compound	space group	method	result
MoRb2Cl4Br2	I4/mmm	PET-OMat-S (machine-learned potential)	isotropic shear modulus μ (Hill approximation) 4.34 GPa; polycrystalline Young's modulus (Hill) 11.34 GPa; highest zone-center phonon frequency of the computed cell 301.7 cm⁻¹; Poisson's ratio (Hill) 0.307; longitudinal wave speed cL in a polycrystal 2.178 km s⁻¹; transverse elastic wave velocity in the polycrystal 1.149 km s⁻¹
InAl2BP4	Amm2	SevenNet-l3i5 (machine-learned potential)	isotropic shear modulus μ (Hill approximation) 39.62 GPa; polycrystalline Young's modulus (Hill) 99.33 GPa; Poisson's ratio (Hill) 0.254; Vickers hardness predicted by an empirical model 5.982 GPa; longitudinal wave speed cL in a polycrystal 6.055 km s⁻¹; transverse elastic wave velocity in the polycrystal 3.479 km s⁻¹